First-principles data

r2SCANh gives Sr2Y2AgAuSe2Te4 [Amm2] (remark: doubtful: it includes the strain energy of another functional's geometry) a mixing energy relative to SrYAuSeTe₂ and SrYAgSeTe₂ in the Cmcm structure of -0.541 meV/atom.